Task: estimate the r2SCAN ΔSCF on r2SCAN+rVV10 geometries result for a surface N atom (bonded to 5 Ti; level with the surface's top heavy atom; one of 13 alike) of pristine TiN(100) (remark: its lab check passed, but had no case like this).
Answer: binding energy E_b of the nitrogen 1s level with respect to the Fermi energy after calibration to one experimental line 396.83 eV, N 1s relative binding energy (substrate line set to zero) -0.39 eV, N 1s CLS in the initial-state approximation, relative to the substrate peak -0.26 eV and N 1s final-state shift vs. the substrate line -0.13 eV

Q: What does r2SCAN ΔSCF on r2SCAN+rVV10 geometries give for an N atom (bonded to N and C, and to Si of the surface) of intact adsorbed benzotriazole on SiO2 (amorphous, dried, strained and exposed Si, free OH: 1.4/nm²) (surface coverage 0.69 nm⁻²) (remark: its lab check passed, but had no case like this; one small patch, and a learned potential made the glass; the surface is metastable, as it has a lower form)?
A: The N 1s core-level binding energy (CLBE, from the surface's pre-adsorption vacuum level, aligned to one measured peak) is 407.56 eV.

Q: What does PBEsol ΔSCF on r2SCAN+rVV10 geometries give for an N atom (bonded to H, and to O of the surface; accepting 2 H bonds from O) of intact adsorbed NH on hydroxylated α-Al2O3(0001) surface with 15.3 bridging OH groups per nm² (surface coverage 0.73 nm⁻²) (remark: at best metastable, as a reacted form is lower; less sure, as electrons probably drifted into a level that the hole pulls down)?
A: The N 1s core-level binding energy (CLBE, from the surface's pre-adsorption vacuum level, aligned to one measured peak) is 402.25 eV.

Q: What does HSE06 ΔSCF on r2SCAN+rVV10 geometries give for an N atom (bonded to 2 C and Ta; one of 3 alike) of gaseous (tert-butylimido)tris(diethylamido)tantalum (Ta(NtBu)(NEt2)3) (in the isolated-molecule limit) (remark: its lab check passed, but lacked some of these elements)?
A: The N 1s binding energy (referenced to the vacuum level, calibrated to one measured line) is 402.84 eV and the ΔBE(N 1s) vs. gas-phase NH3 (reference N bonded to 3 H) is -2.68 eV.

Q: What does r2SCAN ΔSCF on r2SCAN+rVV10 geometries give for an N atom (in C6H16NSi; bonded to 2 C and Si, and to Ga of the surface) of reacted SiH3(NiPr2) (split into C6H16NSi (on Ga and O) and H (on Zn)) on bare a-InGaZnO4 (surface coverage 0.86 nm⁻²) (remark: its lab check passed, but had no case like this; one small patch, and a learned potential made the glass; other products may be lower)?
A: The N 1s core-level binding energy (CLBE, from the surface's pre-adsorption vacuum level, aligned to one measured peak) is 405.64 eV.

Q: What does HSE06 ΔSCF on r2SCAN+rVV10 geometries give for a surface N atom (bonded to H and 2 Si; 3.5 Å below the adsorbate-free surface's top heavy atom) beside reacted MoF6 (split into F5Mo (on N) and F (on Si)) on amorphous Si3N4 slab terminated by NH2 (4.3 nm⁻²) and NH (4.3 nm⁻²) (surface coverage 0.86 nm⁻²) (remark: its lab check passed, but had no case like this; one small patch, and a learned potential made the glass; the surface is metastable, as it has a lower form; other products may be lower)?
A: The N 1s core-level binding energy (CLBE, from the surface's pre-adsorption vacuum level, aligned to one measured peak) is 401.95 eV and the N 1s relative binding energy (substrate line set to zero) is 0.87 eV.

Q: What does r2SCAN ΔSCF on r2SCAN+rVV10 geometries give for an N atom (bonded to 3 H, and to Si of the surface) of intact adsorbed NH3 on bare CoSi2(111), ending in a Si-Co-Si trilayer (coverage 0.91 per nm²) (remark: its lab check passed, but had no case like this)?
A: The binding energy E_b of the nitrogen 1s level with respect to the Fermi energy after calibration to one experimental line is 401.28 eV.

Task: estimate the PBEsol ΔSCF on r2SCAN+rVV10 geometries result for a surface N atom (bonded to 3 Al, and to Hf of the adsorbate; level with the adsorbate-free surface's top heavy atom) beside the adsorbed product of the step Hf(NMe2)4 → Hf(NMe2)3* + NMe2* on pristine AlN(10-10) (surface coverage 1.08 nm⁻²) (remark: its lab check passed, but had no case like this; the product may have lower forms).
Answer: N 1s core-level binding energy (CLBE, from the surface's pre-adsorption vacuum level, aligned to one measured peak) 401.15 eV and N 1s relative binding energy (substrate line set to zero) -0.21 eV

Q: What does PBEsol ΔSCF on r2SCAN+rVV10 geometries give for an N atom (bonded to 2 C and Si, and to Si of the surface) of intact adsorbed SiH3(NMe2) on bare Si(100), with buckled dimers (p(2×2)) (coverage 0.85 per nm²) (remark: its lab check passed, but had no case like this; at best metastable, as a reacted form is lower)?
A: The N 1s core-level binding energy (CLBE, from the surface's pre-adsorption vacuum level, aligned to one measured peak) is 405.17 eV.

Q: What does RPBE ΔSCF on r2SCAN+rVV10 geometries give for an N atom (in C3H10AlN; bonded to 3 C and Al) of reacted AlH3(NMe3) (split into C3H11AlN (on Ni and Si) and H (on Si)) on bare, unpassivated NiSi(010) (space group No. 62, Pnma setting, b shortest) (surface coverage 0.89 nm⁻²) (remark: its lab check passed, but had no case like this; the thin slab distorts; the surface is metastable, as it has a lower form; other products may be lower; the hole is probably overscreened in this small cell)?
A: The binding energy E_b of the nitrogen 1s level with respect to the Fermi energy after calibration to one experimental line is 401.43 eV.

Task: estimate the r2SCAN ΔSCF on r2SCAN+rVV10 geometries result for an N atom (in H4NSi3; bonded to 3 Si, and to Ir of the surface) of reacted trisilylamine (split into H4NSi3 (on Ir and O) and 5 × H (on Ir)) on Ir(111)-(2×2)-O (θ = 1/4, fcc sites) (surface coverage 0.98 nm⁻²) (remark: its lab check passed, but had no case like this; other products may be lower).
Answer: binding energy E_b of the nitrogen 1s level with respect to the Fermi energy after calibration to one experimental line 397.36 eV

Q: What does HSE06 ΔSCF on r2SCAN+rVV10 geometries give for an N atom (in C10H24MoN3; bonded to 2 C and Mo, and to Hf of the surface) of the adsorbed product of the step O-H* + Mo(NtBu)2(NMe2)2 → O-Mo(NtBu)2(NMe2)* + HNMe2 on hydroxylated (-111) surface of monoclinic HfO2 with 2.3 terminal and 2.3 bridging OH groups per nm² (surface coverage 0.76 nm⁻²) (remark: its lab check passed, but had no case like this; the product may have lower forms)?
A: The N 1s core-level binding energy (CLBE, from the surface's pre-adsorption vacuum level, aligned to one measured peak) is 403.42 eV.